compound	symmetry	functional	result
VC10O6N3H8	C2	r²SCAN+rVV10	electron effective mass m<sub>n</sub>* (density of states) 8.3 mₑ; conduction band effective density of states N<sub>c</sub> at room temperature 6e+20 cm^-3; CB1–CB2 separation 0.42 eV; effective hole mass 6.3 mₑ; m<sub>dh</sub>* 8.2 mₑ; N<sub>v</sub> at room temperature 5.9e+20 cm^-3
Ge1 Ru1 Y2	Amm2	r²SCAN	imaginary part of the interband dielectric function at 0.5 eV 42; imaginary part of the interband dielectric function at 0.75 eV 46; imaginary part of the interband dielectric function at 1 eV 41; imaginary part of the interband dielectric function at 1.25 eV 34; imaginary part of the interband dielectric function at 1.5 eV 26; imaginary part of the interband dielectric function at 2 eV 22